Calculated properties

ordered Ba0.2Sr0.8O(010) in Immm (10.4 Å thin film) was studied in PBE, where its E_vac − E_CBM equals 1.1 eV.

La2CdSnO6(001) in P2_1/c (9.0 Å thin film) was studied in PBE, where its E_vac − E_CBM equals 3.4 eV.

Within HSE06, the (100) surface of Li2ScInO4 in I-4m2 (10.6 Å film) is found to have an E_vac − E_CBM of 2.1 eV.

Within vdW-DF2, ordered CsAuBr1.5Cl1.5(110) in Fmm2 (16.1 Å thin film) (remark: doubtful: the k-mesh, or the interpolation on it, may be too coarse) is found to have an E_vac − E_CBM of 5.7 eV.

ordered Sn0.25Ge0.75(11-20) in R3m (H-passivated thin film, t = 8.3 Å) was studied in PBEsol, where its E_vac − E_CBM equals 3.7 eV.

Within PBE+D3(BJ), a sheet of SiSSe (remark: doubtful) is found to have an E_vac − E_CBM of 5.2 eV.

A sheet of HfZrS2Se2 in Cm (2 layers) was studied in LDA (remark: doubtful), where its E_vac − E_CBM equals 5.5 eV.

Within r2SCAN, the (11-20) surface of MgSiO3 in R3c (9.7 Å film) is found to have an E_vac − E_CBM of 2.4 eV.

rutile SnO2(100) in P4_2/mnm (4.8 Å thin film) was studied in HSE06@PBE, where its E_vac − E_CBM equals 6.1 eV. In the lab, SnO2 (P42/mnm) shows an electron affinity of 4.8 eV.

The (101) surface of TiBrCl in P4/nmm (10.8 Å film) was studied in WC, where its E_vac − E_CBM equals 3.8 eV.

A sheet of Zr2TiSnN4Cl4 in Fmm2 (1 layer) was studied in PBE+D3(BJ), where its E_vac − E_CBM equals 5.2 eV.

alpha-quartz BeF2(0001) (12.2 Å thin film) was studied in PBE0@PBE, where its E_vac − E_CBM equals 1.8 eV.